First-principles data

crystal; case; method; remark; result
vacant N site near the interface of SiO2 on both polar faces of Al0.25Ga0.75N; 0.7 Å into the Al0.25Ga0.75N from interface 2, the N face, (000-1), of Al0.25Ga0.75N against SiO2, at a site bonded to 1 Al + 2 Ga + 1 Si; HSE06; "one site in one model; the defect moves or rebonds away from this site; this method missed its lab check; includes rebonding"; "vertical level above valence band of Al0.25Ga0.75N (charge 0 to +1) 1.81 eV; relaxation energy after the vertical transition (charge 0 to +1) 1.87 eV; mass-weighted displacement ΔQ between the charge states (+1/0) 5.5 amu^½ Å"
interstitial O in the near-interface region of the Al2O3/Al0.25Ga0.75N(0001) system; 0.5 Å into the Al0.25Ga0.75N from interface 1, the Ga face, (0001), of Al0.25Ga0.75N against Al2O3, bonded to 1 Al + 3 Ga at charge +2, bonded to 1 Al + 2 Ga at charge -2; HSE06; "one site in one model; includes a wider rearrangement of the stack; the defect moves or rebonds away from this site; this method missed its lab check; includes rebonding"; "vertical level above valence band of Al0.25Ga0.75N (charge +2 to +1) 2.39 eV; relaxation energy after the vertical transition (charge +2 to +1) 1.49 eV; vertical level above valence band of Al0.25Ga0.75N (charge +1 to +2) -0.31 eV; relaxation energy after the vertical transition (charge +1 to +2) 1.21 eV; mass-weighted displacement ΔQ between the charge states (+2/+1) 6.3 amu^½ Å"